Calculated properties

formula	case	theory	Bader charge of Sn (ground state) [e]	change in the Bader charge of Sn (from the perfect crystal) [e]
rutile tin(IV) oxide	Va_{O}–Va_{Sn} complex, charge -2, atom: Sn with 6 O at 1.94 to 2.16 Å, 3.0 Å from the defect	DFT-r2SCAN	2.57	-0.01